Simulation summary

With r²SCAN, we obtain for Zr<sub>3</sub>B<sub>4</sub> (Immm, #71) (remark: the magnetic order is undecided) a magnetic moment of 0.03 μB per atom.

Calculations on Hf<sub>2</sub>Mg (I4/mmm, #139) with r²SCAN yield a magnetic moment of 0.00 μB per atom.